According to DFT (PBE), Cr<sub>4</sub>S<sub>3</sub>Se<sub>3</sub> (space group R3) (+1.6% uniaxial strain along [0001]) has a largest single-site spin moment (m<sub>max</sub>) of 3.174 μB.
According to HSE06 hybrid DFT, manganous chloride (space group Fm-3m) (remark: not the ground state) has a largest single-site spin moment (m<sub>max</sub>) of 4.631 μB.
According to DFT (PBEsol), Gd<sub>2</sub>SiMoO<sub>8</sub> (space group I-4) (+0.75% biaxial strain in the (001) plane) has a largest single-site spin moment (m<sub>max</sub>) of 6.787 μB, a strain energy per atom of 1.086 meV/atom and a mean biaxial stress (tension positive) of 2.233 GPa.
At the HSEsol level, NiCdSi<sub>2</sub>O<sub>6</sub> (space group C2/c) shows a largest single-site spin moment (m<sub>max</sub>) of 1.751 μB.
At the PBE+U level, EuGd<sub>4</sub>GeSi<sub>2</sub> (space group I4/mcm) shows a largest single-site spin moment (m<sub>max</sub>) of 7.070 μB.
At the PBE+U level, Mn<sub>3</sub>NiCu<sub>2</sub>O<sub>8</sub> (space group R-3m) shows a largest single-site spin moment (m<sub>max</sub>) of 3.610 μB.
At the DFT (PBEsol) level, HfZrTi2S8 (space group Pmm2) shows a largest single-site spin moment (m<sub>max</sub>) of 0.134 μB.
According to DFT (PBE), Cd3CoSe2S2 (space group Amm2) (spins alternating (100) planes) has a largest single-site spin moment (m<sub>max</sub>) of 2.198 μB and a ΔE vs. the FM-initialized calculation of -86.92 meV per Co atom.
At the DFT (PBEsol) level, nickelous oxide (space group R-3m) shows a largest single-site spin moment (m<sub>max</sub>) of 1.316 μB. In experiments on NiO (R-3m), the ordered moment is 1.8 μB (NaCl type, rhombohedrally distorted, for Ni).
According to PBE+U, CoLiNa<sub>2</sub>F<sub>6</sub> (space group P2<sub>1</sub>/c) has a largest single-site spin moment (m<sub>max</sub>) of 3.270 μB.
According to PBE+U, MnBaP<sub>2</sub>O<sub>7</sub> (space group P-1) has a largest single-site spin moment (m<sub>max</sub>) of 4.640 μB.
At the PBE+U level, Ir<sub>2</sub>VBa<sub>3</sub>O<sub>9</sub> (space group P6<sub>3</sub>/mmc) shows a largest single-site spin moment (m<sub>max</sub>) of 0.390 μB.
At the LDA (VWN) level, A-gadolinium sesquioxide shows a largest single-site spin moment (m<sub>max</sub>) of 6.899 μB.
At the PBE+U level, Mn<sub>2</sub>Ti<sub>7</sub>Ag<sub>2</sub>O<sub>19</sub> (space group C2/m) shows a largest single-site spin moment (m<sub>max</sub>) of 3.330 μB.
At the r2SCAN meta-GGA level, CoLi<sub>3</sub>Na<sub>3</sub>O<sub>4</sub> (space group P6<sub>3</sub>mc) shows a largest single-site spin moment (m<sub>max</sub>) of 2.510 μB.
According to PBE+U, Rb2KCrF6 (space group Fm-3m) has a largest single-site spin moment (m<sub>max</sub>) of 2.910 μB.